According to PBE, LiAgB2Si2 [P-3m1, No. 164] has a cell volume per atom of 13.6 Å³ per atom.
According to MACE-MPA-0 (machine-learned potential), AlTaCSi [R3m, No. 160] has a cell volume per atom of 13.3 Å³ per atom.
At the CHGNet 0.3.0 (machine-learned potential) level, inverse Heusler Mn2CoGe (+0.5% uniaxial strain along [001]) shows a cell volume per atom of 11.9 Å³ per atom.
According to SevenNet-0+D3(BJ) (machine-learned potential), ordered In2S2.5Se0.5 [C2, No. 5] (+2.4% biaxial strain in the (010) plane) has a cell volume per atom of 23.2 Å³ per atom.
At the PBEsol level, Hf3Co3Ge2Si [P-6, No. 174] shows a cell volume per atom of 14.5 Å³ per atom.
At the PBE level, BaMgSeTe [R3m, No. 160] shows a cell volume per atom of 31.6 Å³ per atom.
At the PBE level, Zn6WO8 [Fm-3m, No. 225] shows a cell volume per atom of 11.5 Å³ per atom.
At the PBEsol level, SnSi5Ge5C [Pm, No. 6] shows a cell volume per atom of 20.2 Å³ per atom.